Computed values

## reaction RuCl2(CO)3(g) + 3/2 O2(g) → Ru(s) + 3 CO2(g) + Cl2(g)
RPBE//rev-vdW-DF2 results
remark: this method missed its lab check, putting depositions too far uphill
electronic reaction energy: -5.31 eV
reaction free energy with each gas at 1 bar (200 °C): -5.88 eV
reaction free energy with each gas at 1 bar (300 °C): -6.01 eV
reaction free energy with each gas at 1 bar (400 °C): -6.13 eV

## gaseous AlH2(OH)⁺, doublet, cation of: dihydrido(hydroxo)aluminium
ωB97X-D3(BJ) results
Hirshfeld charge on the Al atom: 0.93 e
least positive Hirshfeld charge on one lone H on the central Al: -0.02 e
most positive Hirshfeld charge on one lone H on the central Al: 0.20 e
Hirshfeld charge on the hydroxo ligand: -0.10 e
Hirshfeld spin population on the Al atom: 0.17
lowest Hirshfeld spin population on one lone H on the central Al: 0.08

## pristine Cu(111), reaction C4H9S* + H2O → BuSH + OH* at a full inhibitor layer of butanethiol (bound by BuSH → C4H9S* + ½ H2; 6.1 per nm²), surface cell area 1.48 nm², p = 10 Pa
transition-state theory on optB88-vdW//r2SCAN+rVV10 results
remark: r2SCAN+rVV10 missed its lab check on layers' densities and losses
Arrhenius activation energy of desorption of the gaseous product (250 °C): 0.86 eV
log10 of the rate constant of desorption of the gaseous product in s⁻¹ (250 °C): 10.7

## Hf in place of one Si atom in the top plane of the Si-terminated TaSi2(10-12) surface
BEEF-vdW on rescaled rev-vdW-DF2 geometries results
remark: the same calculation in rev-vdW-DF2 missed its lab check on pure metals
substitution energy (Hf taken from solid Hf, Si returned to solid Si): 1.19 eV
segregation energy (from the like site 4.2 Å deep, negative if this site is favored): -0.44 eV